Calculated properties

r2SCAN+rVV10 run on SiOCH, modeled as methylated amorphous SiO₂ with 2.8 Si-CH₃ and 1.4 OH per nm², reaction [C4H11O3Si]* + Ru(tmm)(CO)3 → [C4H11O3Si]Ru(tmm)(CO)2* + CO (Ru(tmm)(CO)3 = tricarbonyl(trimethylenemethane)ruthenium) at a full inhibitor layer of butyltrihydroxysilane (bound by Si(nBu)(OH)3 → SiC4H11O3* + H*; 2.8 per nm²), less one molecule per cell,, simulation cell cross-section 1.45 nm² (remark: an unconfirmed saddle; one patch of a glass that a learned potential made; the slab may have a lower form) finished: Bader charge on the reacting O atom in the transition state = -1.48 e, Bader charge on the reacting Ru atom in the transition state = 0.90 e, Bader charge on the reacting C atom in the transition state = 1.14 e